{"compound": "LuScO3 (lutetium scandate)", "space_group": "R-3", "method": "r2SCAN meta-GGA", "E_f [eV per atom]": -3.8}
{"compound": "Mo13C10", "space_group": "Imm2", "method": "DFT (PBEsol)", "mass density [g cm⁻³]": 9.08, "energy relative to the most stable decomposition products [meV atom⁻¹]": 110, "total DOS at the Fermi energy [per eV per atom]": 0.27}